{"formula": "Zn/O co-substituted wurtzite Al0.67Sc0.33N (4.17% of cation sites Zn, 4.17% of anion sites O)", "case": "σ = 0, Al30Sc16Zn2N46O2 SQS (one configuration), homogeneous P reversal, wurtzite → h-BN-like → inverted wurtzite", "xc": "DFT (r2SCAN)", "c-axis spontaneous polarization, half the polarization change on switching [μC/cm2]": 106.3}
{"formula": "hydroxylated m-HfO2(-111) surface (OH coverage: 2.3 nm⁻² terminal, 2.3 nm⁻² bridging)", "case": "band of the O-H stretch of hydrogen-bonded OH bonded to two Hf (the higher in wavenumber of 2 such; one mode per cell) at the reacting site after the step O-H* + Si(nPr)Cl3 → O-Si(nPr)Cl2* + HCl, 1.3 nm² supercell", "xc": "rev-vdW-DF2", "remark": "the product may have lower forms", "average length of the stretching bonds [angstrom]": 0.997}
{"formula": "La,Ta co-doped antipolar orthorhombic Pbca ZrO2 with 6.25% La and 6.25% Ta on the cation sites", "case": "εxx = εyy = 0% referred to the polar phase's (001) plane, this phase's own lowest-energy orientation, one SQS realization, Zr28La2Ta2O64", "xc": "r²SCAN+rVV10", "Q_Bader(La), mean [e]": 2.15, "Q_Bader(Zr), mean [e]": 2.69, "Q_Bader(Ta), mean [e]": 3.04, "Q_Bader(O), mean [e]": -1.34}
{"formula": "monoclinic P21/c ZrO2 co-doped with Si (3.12%) and Sn (3.12%) on the cation sublattice", "case": "cell and ions relaxed to zero stress, single Zr30SiSnO64 SQS cell", "xc": "DFT (LDA)", "remark": "not checked against measurements", "direction-averaged optical permittivity": 5.21}
{"formula": "Ru atom inserted into amorphous Ta50N32O18", "case": "relaxed from the largest voids, site-averaged", "xc": "RPBE on r²SCAN geometries", "remark": "the same calculation in r2SCAN missed its lab check; a learned potential made the glass; an estimate, as the glass settled further at some sites; other atoms move most in some hops; the glass settled further at some sites; single hops understate the barrier to diffusion", "solution energy at the transition state of the lowest-barrier hop (bulk Ru reference) [eV]": 2.44}
{"formula": "InGaZnO4 in a low-density amorphous state at 5.24 g/cm³", "case": "O atom (neighbours Ga at 1.84 Å (which has 3 O), Ga at 1.85 Å (4 O), Zn at 2.13 Å (4 O); 3.4 Å from the defect) at an O vacancy holding one H (charge 0; as H on metal; the missing O was bonded to 2 Ga and 1 Zn; nearest metals Zn at 1.6 Å, Ga at 1.9 Å, Ga at 2.7 Å, Zn at 2.8 Å and Zn at 3.6 Å)", "xc": "HSE06 on r²SCAN geometries", "remark": "not checked against measurements; a learned potential made the glass; this form is never the stable one in HSE06", "¹⁷O a_iso [MHz]": -38.6, "¹⁷O hyperfine coupling Axx (smallest-magnitude principal value) [MHz]": -27.4, "¹⁷O hyperfine principal value (intermediate in magnitude) [MHz]": -27.9, "principal ¹⁷O HFCC (largest in magnitude) [MHz]": -60.6}
{"formula": "reactant complex of the gas-phase protolysis TaH2Cp2Cl + HCl → TaHCp2Cl2 + H2", "case": "multiplicity: singlet", "xc": "PW6B95-D3(BJ)//ωB97X-D3(BJ)", "remark": "not checked against measurements", "ΔH(298 K) relative to separated reactants [kJ mol⁻¹]": -31.1}
{"formula": "rutile tin dioxide", "case": "O vacancy, net magnetization 0 μB (q = +2), 1 μB (q = +1)", "xc": "DD-r²SCAN", "remark": "from an extrapolated curve; such barriers missed their lab check, and real ones can be far lower", "classical barrier for electron capture at charge state +2 (configuration-coordinate diagram) [eV]": 0.00, "Marcus-theory energy barrier to electron capture, initial charge +2 [eV]": 0.00, "Marcus-theory energy barrier to hole capture, initial charge +1 [eV]": 1.09}
{"formula": "the reaction HfH(NH2)Cl* → HfH(NH2)* + Cl* on Hf/N-terminated HfN(100)", "xc": "RPBE//rev-vdW-DF2", "energy barrier for the surface reaction from the adsorbed initial state [eV]": 0.72}
{"formula": "vitreous GeO2", "case": "one triplet O2 molecule, lowest-energy interstitial site of one cell, centre 3.22 Å from the nearest pristine host atom, shortest nonbonded contact O···O 3.14 Å", "xc": "r²SCAN+rVV10", "remark": "not checked against measurements; a learned potential made the glass; the search can miss sites where the gas takes an electron or reacts", "solution energy (relative to the free gas, negative if bound) [eV]": -0.28, "ZPE correction to the solution energy [eV]": 0.02}
{"formula": "bare Co(0001) substrate", "case": "ordered monolayer of the phosphonic acid C18H39O3P (R-PO(OH)2 → RPO3H* + ½ H2, R = octadecyl), 3.81 molecules/nm², 1 per cell", "xc": "rev-vdW-DF2", "remark": "this kind of calculation missed its lab check", "ML thickness (top atom of uncoated substrate to top atom of film, leaving out H) [angstrom]": 17.4}
{"formula": "perovskite SrTiO3 with 4 Ca for Sr in 8 formula units", "case": "one quasi-random cell, (111) film clamped to the lattice of SrRuO3, space group P1", "xc": "DFT-PBEsol", "remark": "not checked against measurements", "lowest non-acoustic phonon frequency at the gamma point (40-atom cell, LO-TO splitting omitted) [cm^-1]": 40, "ω_max(Γ) (optical modes, 40-atom cell, no LO-TO splitting) [cm^-1]": 803}